When monoclinic CsAg2BiS3 (P21/c) is calculated with r2SCAN+rVV10, the net magnetization is 0.00 μB/atom.

When orthorhombic Zr4Ga2S (Pbam) is calculated with DFT (r2SCAN), the net magnetization is 0.00 μB/atom.

We ran DFT-PBEsol on cubic Li2IrIn (F-43m) and found that its net magnetization is 0.00 μB/atom.

We ran r2SCAN+rVV10 on monoclinic Ag2PbHgTe3S (Cm) and found that its net magnetization is 0.00 μB/atom.

We ran r2SCAN+rVV10 on monoclinic Ga2SnI8 (C2/m) and found that its net magnetization is 0.00 μB/atom.

When tetragonal copper zinc tin selenide (I-42m) is calculated with DFT (r2SCAN), the net magnetization is 0.00 μB/atom.

When orthorhombic Al2GeO5 (Cmcm) is calculated with DFT (r2SCAN), the net magnetization is 0.00 μB/atom.

We ran DFT (r2SCAN) on cubic double perovskite strontium aluminum niobate and found that its net magnetization is 0.00 μB/atom.

We ran DFT (r2SCAN) on orthorhombic SmRhZn (Pnma) (remark: 4f moments left out) and found that its net magnetization is 0.00 μB/atom.

We ran r2SCAN+rVV10 on tetragonal CaSn4Te5 (I4/mmm) and found that its net magnetization is 0.00 μB/atom.

When Ba3CaO4 (Amm2) is calculated with DFT (r2SCAN), the net magnetization is 0.00 μB/atom.

When orthorhombic AlTeBr (Pnnm) is calculated with r2SCAN+rVV10, the net magnetization is 0.00 μB/atom.

We ran DFT (r2SCAN) on tetragonal CaCdBi2 (I4/mmm) and found that its net magnetization is 0.00 μB/atom.

When Zr4N (Cmce) is calculated with DFT (r2SCAN), the net magnetization is 0.00 μB/atom.

We ran DFT (r2SCAN) on cubic Y2PdIn (Fm-3m) and found that its net magnetization is 0.00 μB/atom.

We ran r2SCAN+U on tetragonal Ba16ZnSc7Mo8O48 (I4mm) and found that its net magnetization is 0.09 μB/atom.

We ran HSEsol on triclinic Mg3Cd8SnTe12 (P1) and found that its net magnetization is 0.00 μB/atom.

We ran r2SCAN+D4 on TiGe16Si15S48 (P1) and found that its net magnetization is 0.00 μB/atom.

We ran DFT (r2SCAN) on HfTaC (P3m1) (remark: the magnetic order is undecided) and found that its net magnetization is 0.12 μB/atom.

When trigonal BaInSnH (P3m1) is calculated with hybrid DFT (HSE06), the net magnetization is 0.00 μB/atom.

When monoclinic Na2ZrSiO5 (P21/c) is calculated with DFT (r2SCAN), the net magnetization is 0.00 μB/atom.

We ran hybrid DFT (HSE06) on trigonal ZrGe2O6 (P-31m) and found that its net magnetization is 0.00 μB/atom.

When tetragonal ordered BeTe0.5Se0.5 (I-42d) is calculated with r2SCAN+rVV10, the net magnetization is 0.00 μB/atom.

We ran DFT (r2SCAN) on orthorhombic Cu2ZnSiSe2S2 (Pmn21) and found that its net magnetization is 0.00 μB/atom.

When Hf3Ru4In (Im-3m) is calculated with DFT (r2SCAN), the net magnetization is 0.00 μB/atom.

We ran r2SCAN+rVV10 on orthorhombic tellurium(IV) fluoride (P212121) and found that its net magnetization is 0.00 μB/atom.

When cubic CuPt5S8 (F-43m) is calculated with DFT-PBEsol, the net magnetization is 0.00 μB/atom.

We ran DFT (r2SCAN) on Fe4Ir (I4/m) and found that its net magnetization is 2.40 μB/atom.

When BaCu2Ga (R-3m) is calculated with DFT (r2SCAN), the net magnetization is 0.00 μB/atom.

When orthorhombic ordered Mg0.5Zn0.5 (Pmma) is calculated with DFT (r2SCAN), the net magnetization is 0.00 μB/atom.

When tetragonal SrMg3Zn12Se16 (I-4m2) is calculated with r2SCANh, the net magnetization is 0.00 μB/atom.

When cubic Fe2IrGa (F-43m) is calculated with r2SCAN+rVV10, the net magnetization is 1.44 μB/atom.